| Compound | Space group | Functional | Volume [Å³/atom] |
|---|---|---|---|
| MnSb₂ | Pa3̄, cubic | r2SCAN meta-GGA | 24 |
| Cd₂Cs₂KMg₂RbSb₄ | Fmm2, orthorhombic | r2SCAN meta-GGA | 35 |
| CsPd₂Rb₃Se₄ | Cm, monoclinic | HSE06 hybrid DFT | 31 |
| DyNiIn2 | Cmcm | r2SCAN meta-GGA | 21 |